Simulation summary

initially bare Al(110), after adsorbing 8.9 F per nm², 0.90 nm² cell; r²SCAN+rVV10 (remark: a rebuilt layer, which a real surface needn't reach; from a provisional projection); mean ICOHP of the intact Al–Al back bonds before modification, for surface Al bonded to 1 F of the added atoms -2.17 eV; average back-bond ICOHP to Al after surface modification (unbroken bonds, surface Al with 1 added F) -2.26 eV